{"compound": "magnesium metasilicate post-perovskite", "method": "rSCAN", "computed band gap [eV]": 6.04, "experiment": "MgSiO3 (enstatite, Pbca): band gap 8.8 eV (300 K, normal-incidence specular reflectance)"}
{"compound": "BiNbLu2O8", "space_group": "C2, monoclinic", "method": "SevenNet-0 (machine-learned potential)", "shear modulus (Hill average) [GPa]": 50.62, "Young's modulus (Hill average) [GPa]": 134.9, "Poisson's ratio (Hill average)": 0.333, "longitudinal speed of sound in a polycrystal [km/s]": 4.859, "transverse speed of sound in a polycrystal [km/s]": 2.434, "elastic Debye temperature [K]": 349.0}